Simulation summary

magnesium-doped HfO2, antipolar orthorhombic phase (Pbca), 3.12% of cation sites doped, 1.56% of oxygen sites vacant as compensation, epitaxially strained to the (001) plane of the polar phase at -2% biaxial strain, in its own lowest-energy orientation, single Hf31MgO63 SQS
functional: r2SCAN+rVV10
Bader charge of Mg (average): 1.77 e
Bader charge of Hf (average): 2.73 e
Bader charge of O (average): -1.37 e

ZrO2 with the monoclinic P21/c structure, Mg acceptors on 3.12% of the cation sublattice, O-site vacancies (1.56%) providing charge compensation, epitaxially strained to the (001) plane of the polar phase at -1% biaxial strain, in its own lowest-energy orientation, single Zr31MgO63 SQS
functional: r2SCAN+rVV10
Bader charge of Mg (average): 1.77 e
Bader charge of Zr (average): 2.67 e
Bader charge of O (average): -1.34 e